{"compound": "intermetallic UAl₃", "space_group": "Pm3̄m", "system": "Si_{Al}, 1 out of 24", "method": "AM05+SOC", "remark": "not the ground state", "D(E) averaged from about 0.4 eV below to about 0.4 eV above E_F [states/eV per atom]": 1.532, "largest atomic spin magnetic moment [μ_B]": 1.398, "maximum absolute local orbital moment [μ_B]": 1.481}
{"compound": "fluorite-type CoSi₂", "space_group": "Fm3̄m", "system": "Pt_{Si}, 1 out of 16", "method": "BEEF-vdW", "D(E) averaged from about 0.4 eV below to about 0.4 eV above E_F [states/eV per atom]": 0.397}
{"compound": "intermetallic Ti₃Re₈Al", "space_group": "P3m1", "method": "PBEsol", "D(E) averaged from about 0.4 eV below to about 0.4 eV above E_F [states/eV per atom]": 0.815}
{"compound": "Zn₅S₄Te", "space_group": "I4̄", "system": "(100) face, 4.3 Å slab", "method": "r2SCAN", "E_surf [J/m2]": 0.76}